Formula, Symmetry, Functional, Result
Pr2BiN, P4/nmm, PBEsol, rise of pressure for each kelvin at fixed volume and 300 K by PBEsol 1.80 MPa/K
alpha-LiGaO2, R-3m, PBEsol, rise of pressure for each kelvin at fixed volume and 300 K by PBEsol 5.82 MPa/K
hexagonal HfZr2S, P-6m2, PBEsol, rise of pressure for each kelvin at fixed volume and 300 K by PBEsol 2.98 MPa/K; absolute value of the change of pressure for each kelvin at fixed volume and 300 K by PBEsol 2.98 MPa/K
tetragonal Ba2DyTaO6, I4/m, PBEsol, rise of pressure for each kelvin at fixed volume and 300 K by PBEsol 4.10 MPa/K; spread of the thermal expansion among the three axes at 300 K by PBEsol 24.6 10⁻⁶/K